According to r²SCAN, interstitial H at the asymmetric 70° grain boundary (10 -6 -4 1)/(8 -6 -2 -9) in hcp Ru (site ranked 2 of 112 from the most stable by a learned potential, 0.99 solute atoms per nm²) has a nearest-neighbour H–Ru spacing (minimum) of 1.89 Å, a Bader partial charge on the H solute of -0.19 e and a H solute Voronoi volume of 9.2 Å^3.
According to r²SCAN, interstitial H at the Σ3 (112)[1-10] STGB in CsCl-structured RuAl (2.29 solute atoms/nm²) has a nearest-neighbour H–Ru spacing (minimum) of 1.80 Å, a nearest-neighbour H–Al spacing (minimum) of 2.03 Å, a Bader partial charge on the H solute of -0.45 e and a normal expansion relative to the clean grain boundary of 0.04 Å.